Simulation summary

According to DFT-r2SCAN, tetragonal PtCrTi2 in P4/mmm has a mean spins by Hirshfeld partitioning (Cr) of 1.17 μB.
According to DFT-r2SCAN, tetragonal RuCo2Sc3 in P4/mmm has a mean spins by Hirshfeld partitioning (Co) of 1.06 μB.
At the DFT-r2SCAN level, hexagonal Ga3RhCo2Zr3 in P-62m shows a mean spins by Hirshfeld partitioning (Co) of 0.97 μB.
At the DFT-r2SCAN level, cubic Nb3CrSr4O12 in Im-3m shows a mean spins by Hirshfeld partitioning (Cr) of 2.48 μB.
According to DFT-r2SCAN, orthorhombic CrWHf in Imma (remark: The state that began with all its spins parallel has lost its moments, and lies 11 meV per spin above this order in r2SCAN, which is far less than parallel spins do in the model. So its spins don't follow the model, and none of these values can be relied on) has a mean spins by Hirshfeld partitioning (Cr) of 1.12 μB.
According to DFT-r2SCAN, Hf2FeRu in P4/mmm has a mean spins by Hirshfeld partitioning (Fe) of 1.11 μB.
According to DFT-r2SCAN, TiFeAl in Pnma has a mean spins by Hirshfeld partitioning (Fe) of 1.94 μB.
At the DFT-r2SCAN level, orthorhombic Co2TiY2 in Immm shows a mean spins by Hirshfeld partitioning (Co) of 0.84 μB.
At the DFT-r2SCAN level, tetragonal CuCo2Sc5 in I4/mcm shows a mean spins by Hirshfeld partitioning (Co) of 0.53 μB.
At the DFT-r2SCAN level, MgTiCo2 in P4/mmm shows a mean spins by Hirshfeld partitioning (Co) of 0.96 μB.
According to DFT-r2SCAN, hexagonal FeSc6Sb2 in P-62m has a mean spins by Hirshfeld partitioning (Fe) of 2.18 μB.
According to DFT-r2SCAN, tetragonal CuCoCa2N in P4/mmm has a mean spins by Hirshfeld partitioning (Co) of 1.22 μB.
At the DFT-r2SCAN level, Y12Co6Al in Im-3 shows a mean spins by Hirshfeld partitioning (Co) of 0.90 μB.
At the DFT-r2SCAN level, tetragonal PdCo2Nb2 in P4/mbm (remark: The state that began with all its spins parallel has moments of quite other sizes, and lies 15 meV per spin above this order in r2SCAN, which is far less than in the model. So its spins don't follow the model, and none of these values can be relied on) shows a mean spins by Hirshfeld partitioning (Co) of 0.76 μB.
At the DFT-r2SCAN level, cubic CuCoHfSc in F-43m shows a mean spins by Hirshfeld partitioning (Co) of 1.26 μB.
At the DFT-r2SCAN level, Y11Co4Al9 in Cmmm shows a mean spins by Hirshfeld partitioning (Co) of 0.98 μB.